formula; symmetry; case; theory; remark; result
PtGaSi; P4/nmm; (100) facet; r2SCAN meta-GGA; -; vacuum work function 4.78 eV
BaAgAl₃; I4mm; -; r2SCAN meta-GGA; -; "shear modulus μ 33 GPa; modulus of elasticity 83 GPa"
CdInO2; R-3m; -; r2SCAN meta-GGA; -; mean atomic volume 15.6 Å³/atom
Zr₃SnN₂; P6₃/mmc; -; r2SCAN meta-GGA; -; calculated E_g 0.00 eV
Cu₂HfI₆; C2/m; -; r2SCAN+D4; -; density 5.56 g/cm³
ScNi2; Fd-3m; (311) surface, no spin; r2SCAN meta-GGA; -; vacuum work function 3.91 eV
ZnBeTe2; I-42d; -; r2SCAN meta-GGA; -; heat of formation -0.51 eV/atom
Mo6Os7Ir2N3; P-62m; -; r2SCAN meta-GGA; -; magnetization M 0.00 Bohr magnetons per atom
CsMgBi; P4/nmm; -; r2SCAN+rVV10; -; "density 5.40 g/cm³; energy relative to competing phases -136 meV/atom; cohesive energy 2.36 eV/atom"
YWN3; Pnma; -; r2SCAN meta-GGA; -; mean atomic volume 14.8 Å³/atom
GeSe; P-3m1; -; r2SCAN+D4; -; magnetization M 0.00 Bohr magnetons per atom
SrCa(O₂)(OH)₂; P2/m; -; derived from HSE06, and from the study of self-trapping (r2SCAN+rVV10, with the carrier's self-interaction removed); -; calculated band-gap energy reduced by the depth of the small hole polaron level 1.90 eV
AgBe₆Au₁₁O₂₄; Cm; -; r2SCAN+rVV10; -; "shear modulus μ 47 GPa; modulus of elasticity 125 GPa"
La₂SnO; Cmcm; -; HSE06 hybrid DFT; -; calculated E_g 0.00 eV
LaPdSb; P63/mmc; -; r2SCAN+rVV10; -; K_0 89 GPa
Cu₂V₄O₉; C2/c; -; r2SCAN+U; -; "shear modulus μ 39 GPa; modulus of elasticity 105 GPa"
Gd₃AlO; Pm-3m; -; r2SCAN meta-GGA; -; "density 7.82 g/cm³; energy relative to competing phases 20 meV/atom; cohesive energy 5.13 eV/atom; density of states at the Fermi level 0.36 per eV per atom"
CsLiBeGeP₄; I-4; face: (0 0 1); r2SCAN+rVV10, with faces that a learned potential relaxed and DFT didn't; -; formation energy of a 5 nm nanoparticle from MLIP-relaxed slabs (no DFT relaxation) -0.324 eV/atom
Ti₃H; R3m; -; r2SCAN meta-GGA; -; mean atomic volume 13.6 Å³/atom
BiZn₇O₃F₁₃; P2₁; (100) facet; r2SCAN+rVV10; "about 0.3 eV less on a face of like energy; a learned potential puts a cut that couldn't be used 0.06 J/m² lower"; "electron affinity E_ea calculated with a semilocal XC functional 7.67 eV; ionization potential (semilocal DFT) 8.45 eV"
Ir₂B₃; P6₃/mmc; -; r2SCAN meta-GGA; -; magnetization M 0.00 Bohr magnetons per atom
Mg₆NiO₈; Fm-3m; -; r2SCAN+U; -; calculated lowest direct bandgap 2.42 eV
Cu5CdSi8O20(OH)4; P-1; -; r2SCAN+U+rVV10; the magnetic order is undecided; "maximum local moment m_max 0.76 μ_B; saturation magnetic polarisation J_s 0.03 T; ferromagnetic stabilization energy relative to the lowest competing magnetic order -2 meV per magnetic atom"
BeTe; P63mc; -; r2SCAN meta-GGA; -; mean atomic volume 22.6 Å³/atom
CaSnS2; R-3m; -; HSE06+D3; -; magnetization M 0.00 Bohr magnetons per atom
Sn(SO4)F2; P21/c; -; r2SCAN+rVV10; -; "shear modulus μ 37 GPa; modulus of elasticity 89 GPa"
Ir₂BeSi; P4/mmm; -; DFT (PBEsol); -; magnetization M 0.00 Bohr magnetons per atom
CaGeO3; I41/a; interstitial Ni; r2SCAN, against HSE06's band edges; -; "donor level below the CBM 1.18 eV; depth of the defect's deepest level from the nearer band edge 2.01 eV"
Ca₄InBi; Pmc2₁; -; r2SCAN+rVV10; -; K_0 29 GPa
SrNd₂Os₃Si₉; Fmm2; (011) facet; r2SCAN meta-GGA; -; surface energy γ 1.44 J/m²
BaSr3In2O6Cl2; P-421m; -; r2SCAN+rVV10; -; heat of formation -2.66 eV/atom
BiScO₃; R-3; -; r2SCAN meta-GGA; -; static relative permittivity 11.7